Computed values

With r²SCAN molecular dynamics, we obtain for the recoil ejection of SiHCl2 from the surface of HCl-modified H-Si(110) (originally one H on each top Si, 4.8 HCl/nm² added) (one run with SiHCl2 recoiling as a unit at an initial 4.862 eV along the outward normal, bound to the surface by 1 Si–Si bond, its Si starting 1.91 Å below the uppermost atom, 1.25 nm² supercell at 0 K) (remark: may be off, as the trajectory didn't conserve energy well) an instantaneous restoring force experienced by the SiHCl2 moiety at time 18.39 fs of 1.65 eV/Å, an instantaneous restoring force experienced by the SiHCl2 moiety at time 35.99 fs of 1.94 eV/Å, an instantaneous restoring force experienced by the SiHCl2 moiety at time 55.79 fs of 1.93 eV/Å, an instantaneous restoring force experienced by the SiHCl2 moiety at time 82.19 fs of 1.88 eV/Å, an instantaneous restoring force experienced by the SiHCl2 moiety at time 117.39 fs of 1.77 eV/Å and an instantaneous restoring force experienced by the SiHCl2 moiety at time 299.99 fs of 0.04 eV/Å.